Simulation summary

According to vdW-DF-cx, Mg2GeS4 [#121] (remark: doubtful: it includes the strain energy of another functional's geometry) has a formation energy from the elements of -1.1 eV/atom.

According to PET-OMAD-S (machine-learned potential), Hf3TiCN3 [#99] has a formation energy from the elements of -1.7 eV/atom.